Computed values

Ag2HgSiSeTe3 (Cm, no. 8) by MS-B86bl => formation energy -0.14 eV/atom
AgCuIn2Se2S2 (P1, no. 1) by DFT-LDA => formation energy -0.48 eV/atom
SnVAsO6 (P312) by HSE06 hybrid DFT (remark: not the ground state) => formation energy -1.77 eV/atom
ordered ZrTa0.5Nb0.5Ge (P-4m2, no. 115) by PET-MAD-S 1.6 (machine-learned potential) => formation energy -0.72 eV/atom
V2Cu2C (R-3m, no. 166) by r2SCAN meta-GGA => formation energy -0.18 eV/atom
SrAu4In (F-43m, no. 216) by r2SCAN-L => formation energy -0.42 eV/atom
BaLaAl2O6 (Fm-3m, no. 225) by GGA-PBEsol => formation energy -2.98 eV/atom
cubic manganese hexafluorozirconate by r2SCAN meta-GGA => formation energy -3.61 eV/atom
BaCuSn (P4/nmm, no. 129) by DFT-LDA => formation energy -0.40 eV/atom
Rb3AuI4 (Cmmm) by r2SCAN meta-GGA => formation energy -1.34 eV/atom
CoWF6 (R-3, no. 148) by HSE06 hybrid DFT => formation energy -2.52 eV/atom
ordered Sb2S0.5Se2.5 (C2/m, no. 12) by vdW-DF (remark: doubtful: it includes the strain energy of another functional's geometry) => formation energy -0.17 eV/atom
LuScV2O8 (I-4, no. 82) by HSE06 hybrid DFT => formation energy -3.01 eV/atom
W2Ni (I4/mcm) by revTPSS (remark: doubtful: it includes the strain energy of another functional's geometry) => formation energy 0.08 eV/atom
ordered InSb0.5As0.5 (I-42d, no. 122) by rSCAN (remark: doubtful: it includes the strain energy of another functional's geometry) => formation energy -0.30 eV/atom
GeTiS2Se2 (P3m1, no. 156) by r2SCAN+rVV10 => formation energy -0.85 eV/atom